First-principles data

HSE06-D3(BJ)//r2SCAN+rVV10 gives bis(ethylcyclopentadienyl)ruthenium adsorbed on a full inhibitor layer of butylphosphonic acid (bound by BuPO3H2 + OH* → PC4H10O3* + H2O; 0.7 per nm²) on methylated amorphous SiO2 (a model of SiOCH), with 2.8 Si-CH3 and 1.4 OH per nm² (1.45 nm² cell) (remark: not checked against measurements; one patch of a glass that a learned potential made; the slab may have a lower form) an adsorption energy of the intact molecule, negative when bound of -1.01 eV.